First-principles data

harmonic transition-state theory on optB88-vdW//rev-vdW-DF2 run on CH3CHCHC(CH3)O(ads) → CH3CCHC(CH3)O(ads) + H(ads) on NiAl(110) with mixed Al/Ni termination (remark: the same calculation in rev-vdW-DF2 missed its lab check on barriers) finished: log10 of the forward rate constant in s⁻¹ (200 °C) = 5.3, log10 of the forward rate constant in s⁻¹ (300 °C) = 6.7, log10 of the forward rate constant in s⁻¹ (400 °C) = 7.8, log10 of the backward rate constant in s⁻¹ (300 °C, per site at unit coverages) = 8.6, log10 of the reaction probability per collision from the gas (300 °C) = -1.3
harmonic transition-state theory on optB88-vdW//rev-vdW-DF2 run on reaction IrCp(CO)2* + O* → IrCp(CO)* + CO2* on Ir(111) (remark: the same calculation in rev-vdW-DF2 missed its lab check on barriers; only an estimate, as no saddle converged) finished: log10 of the forward rate constant in s⁻¹ (200 °C, per site at unit coverages) = 5.3, log10 of the forward rate constant in s⁻¹ (300 °C, per site at unit coverages) = 6.8, log10 of the forward rate constant in s⁻¹ (400 °C, per site at unit coverages) = 7.9